First-principles data

## FeBe3 (P4/mmm)
MACE-MPA-0 (machine-learned potential) results
remark: not the ground state
formation energy per atom: -0.22 eV per atom

## TaLaSr2O6 (R-3, No. 148)
GAM results
remark: without LO-TO splitting
highest phonon wavenumber at q = 0 (without LO–TO splitting): 726 1/cm